First-principles data

We ran DFT-r2SCAN on In substituting for Sb in Ca5Sb3 [P63/mcm] (1 in 12) and found that its a-axis length is 9.095 Å, its lattice parameter c is 6.965 Å, its ⟨d⟩ from the doped site to its 11 NNs is 3.453 Å and its ΔV_atom/V_atom is 0.784 %.

We ran DFT-HSE06 on the ordered Si₀.₅Ge₀.₅(001) surface [Pmma] (16.6 Å slab, dangling bonds saturated with H) and found that its theoretical smallest direct gap is 1.315 eV.

We ran DFT-PBEsol on the Rb₂Te₅(001) surface [C2/m] (slab thickness = 15.3 Å) and found that its surface energy per unit area is 0.2 J/m^2.

We ran BEEF-vdW on the (100) surface of La2NBi [P4/nmm] (9.5 Å film) and found that its EA is 2.8 eV.

When a neutral vacant Ta site (VTa) (site 3 of 4) in NbTa₄TiC₆ [P3m1] (cell size N_atoms = 48) is calculated with DFT-PBEsol, the electronic DOS in a window of about ±0.4 eV centered on the Fermi energy is 0.302 states/eV per atom.

When MoTi₂Sb [P4/mmm] is calculated with PET-OMat-S (machine-learned potential), the lowest zone-centre optic mode frequency (negative when imaginary) is 132.1 1/cm.

When the Ag₄Au₃Mg₂(100) surface [C2/m] (slab thickness = 8.7 Å) is calculated with EAM (force field), the surface energy per unit area is 0.9 J/m^2.

When the (110) surface of Sc2CuSe [Cmcm] (10.8 Å film) is calculated with DFT-r2SCAN, the E_vac − EF is 3.0 eV.

We ran PET-OMat-S (machine-learned potential) on CuMn₂As₂O₈ [P1̄] and found that its shear modulus (VRH average) is 26.53 GPa, its modulus of elasticity (Hill average) is 68.94 GPa, its polycrystalline Poisson's ratio ν (Hill average) is 0.299, its longitudinal sound speed in the polycrystalline material is 4.648 km/s, its polycrystalline shear wave velocity is 2.489 km/s and its Debye temperature ΘD from the average sound velocity is 347.9 K.

When S-site Se (SeS) (site 3 of 3) in Cd₃S₂Te [Fdd2] (1/8 substitution) is calculated with DFT-r2SCAN, the a-axis length is 8.659 Å, the cell length b is 25.99 Å, the lattice parameter c is 12.21 Å, the ⟨d⟩ from the doped site to its 4 NNs is 2.659 Å and the ΔV_atom/V_atom is 1.101 %.

We ran DFT-PBEsol on Mn substituting for Pt in PtN2 [Pa-3] (1 in 16) and found that its ΔE_sub is -0.6 eV.

We ran HISS on Al₂NiTi [P3m1] and found that its electronic DOS in a window of about ±0.2 eV centered on the Fermi energy is 0.219 states/eV per atom and its mean Fermi velocity ⟨vF⟩ is 2.690 10⁵ m/s.

We ran DFT-HSE06 on the Hf₂Y₂N₃(001) surface [C2/m] (slab thickness = 16.4 Å) (remark: doubtful: it includes the strain energy of another functional's geometry) and found that its surface energy per unit area is 1.8 J/m^2.

When Mo-site Fe (FeMo) in MoTaN [P4/nmm] (1/8 substitution) is calculated with DFT-r2SCAN (remark: doubtful), the ΔE_sub is 0.8 eV.

We ran TASK on neutral Pt on the Ir site (PtIr) (next to 8 Al and 2 Cu) in Al₈CuPtIr₂ [P422] (cell size N_atoms = 24) and found that its electronic DOS in a window of about ±0.4 eV centered on the Fermi energy is 0.362 states/eV per atom.

When Ni-site Al (AlNi) in Ga₈Ni₄Ca [C2/m] (1/8 substitution) is calculated with DFT-r2SCAN, the ΔE_sub is 1.0 eV.

We ran DFT-r2SCAN on the Pt₂Te(112̄0) surface [P6₃/mmc] (slab thickness = 7.8 Å) and found that its theoretical VBM–CBM gap is 0.0 eV.

When Pt₃NbCa₂Ge₄ [C222] is calculated with DFT-r2SCAN, the a-axis length is 5.901 Å, the cell length b is 5.905 Å and the lattice parameter c is 10.99 Å.

We ran DFT-HSE06 on the Hf₄C₂AsSe(112̄0) surface [P6̄m2] (slab thickness = 8.5 Å) (remark: doubtful: it includes the strain energy of another functional's geometry) and found that its surface energy per unit area is 2.2 J/m^2.

When an atomically thin sheet of HfTl₂Se₃ [P2₁/m] (number of layers: 2) is calculated with r2SCAN+rVV10, the electron effective mass m* is 0.52 m₀.

When a neutral Si vacancy (site 3 of 5) in SnSi3 [P-4m2] (24-atom cell, Sn-rich) is calculated with DFT-HSE06 (remark: doubtful: it includes the strain energy of another functional's geometry), the E_form is 3.0 eV.

We ran HSE06+D3(BJ) on BaAs₂F₈ [C2/m] and found that its theoretical VBM–CBM gap is 6.1 eV.

When the (001) surface of Pd4Ag [Immm] (20.8 Å film) is calculated with DFT-r2SCAN, the E_vac − EF is 4.9 eV.

When a neutral vacant Al site (VAl) (site 5 of 5) in Al₅NAs₄ [Cm] (cell size N_atoms = 50) is calculated with MS1, the theoretical widest band gap in the vicinity of the Fermi level is 1.157 eV and the theoretical electronic gap between occupied and empty levels is 0.000 eV.